trigonal InSc2N3 [P-3m1] (sheared by +1.2% between the [0001] and [1-100] axes) was studied in DFT (PBE), where its hole conductivity effective mass (directional harmonic mean) equals 0.413 m_0, its energy difference ΔE with respect to the unstrained lattice equals 0.583 meV per atom and its shear stress component equals 1.296 GPa.
cubic BaZrO3 [Pm-3m] (-2.4% uniaxial strain along [110], other dimensions held) was studied in DFT (PBE) (remark: doubtful), where its hole conductivity effective mass (directional harmonic mean) equals 1.237 m_0.